Calculated properties

Ba2Ni2GeP (Pnma) | the learned potential PET-OMATPES, at its own relaxed structure and not DFT's | mean atomic volume of the MLFF-optimized structure: 23.32 Å^3/atom | E_f (MLIP energies, MLIP-relaxed geometries): -0.662 eV atom⁻¹ | formation energy with respect to competing phases, with relaxations and energies from the same ML interatomic potential: 154 meV per atom
LiCdBO3 (P-1, triclinic) | AFQMC on cohesion (against r2SCAN) | change in cohesive energy on going from DFT to auxiliary-field QMC: -0.03 eV atom⁻¹
BeH2B2O5 (P2_1, monoclinic) | DFT (PBE) | volume per atom: 6.9 Å^3/atom
MnRuOs3 (Cmcm, orthorhombic), double counting: fixed, kelvin: 600 | PBEsol+DMFT at 600 K with a fixed double counting, paramagnetic | paramagnetic DMFT band gap: 0.0 eV | DMFT mass enhancement 1/Z: 1.3 | DMFT Sommerfeld coefficient Cel/T per formula unit: 13.3 mJ/(mol K²) | DMFT local moment m_loc on long timescales: 0.7 μB | DMFT instantaneous local magnetic moment: 2.22 μB
Bi3Ga2Te3Cl9 (P3m1, trigonal) | r2SCAN+D4 | total magnetic moment per atom: 0.00 μ_B/atom
Rb3BO3 (P63/m) | DFT (PBE) | volume per atom: 24.9 Å^3/atom
Mg3Ti4Nb2N9 (I4_1/a, tetragonal) | DFT (r2SCAN) | theoretical density: 5.39 g/cc | signed distance to the hull of all other phases (positive above): 54 meV per atom | cohesive energy Ec: 5.98 eV atom⁻¹ | D(EF): 0.31 per eV per atom
NaLu2O2N (P-3m1, trigonal) | DFT (r2SCAN) | volume per atom: 13.2 Å^3/atom